First-principles data

WV₈Ge [I4₁/a], (110) face by r2SCAN meta-GGA → work function 3.9 eV
Os₂MgO₆ [P4₂/mnm] by r2SCAN meta-GGA → density 8.55 g/cm³, energy above competing phases -74 meV/atom, cohesive energy 5.47 eV/atom
cubic perovskite TcSrO₃, u: 3.3, double counting: following, bands: pbesol, kelvin: 600 by PBEsol+DMFT at 600 K with U = 3.3 eV, paramagnetic → paramagnet's gap by DMFT 0.4 eV, paramagnet's largest lasting local moment along one axis by DMFT 2.34 μB, largest instantaneous local moment along one axis by DMFT 2.64 μB
orthorhombic RhLaO₃ by r2SCAN meta-GGA → energy of formation -2.4 eV/atom
Ca5Fe6O14 [Cm] by HSE06 hybrid DFT → computed band gap 4.0 eV
Zr₂SiO₆ [P4₂/mnm] by r2SCAN meta-GGA → computed band gap 3.0 eV
TeS [P3₂21], spin-unpolarized by r2SCAN+rVV10 → volume 29 Å³/atom
BiCdNa [Pnma], (100) face by r2SCAN+rVV10 → work function 2.9 eV
CrSi₄O₁₁ [P2₁] by r2SCAN+U+rVV10 → energy of formation -2.6 eV/atom
Ba₃Sb₂P₄ [P2₁] by r2SCAN meta-GGA → energy of formation -0.9 eV/atom
Cr₃RbO₈ [C2/m] by r2SCAN meta-GGA → volume 16 Å³/atom
CsRbPbSn [C2/c] by r2SCAN+rVV10 → energy of formation -0.4 eV/atom
Zn2TeSe [P-4m2] by r2SCAN+rVV10 → volume 25 Å³/atom
CuSbTe2 [R-3m] by HSE06 hybrid DFT → computed band gap 0.0 eV
Cu₅Ti₆Ta₆O₃₀H [P1] by r2SCAN meta-GGA → volume 14 Å³/atom
TaMn [P4/nmm] by r2SCAN meta-GGA → net moment 0.0 μB/atom